formula; symmetry; case; theory; remark; result
La2Y2Sb3Bi; I4/mmm; -; DFT-HSE06; doubtful: the average over energy may be far from the value at the Fermi level itself, and can even change the other way; density of states within about 0.4 eV of the Fermi level 0.093 states/eV per atom
Fe2 Ru2 V3(0001) surface; R-3m; 17.7 Å film; r²SCAN+rVV10; doubtful; net magnetic moment 0.53 μB/atom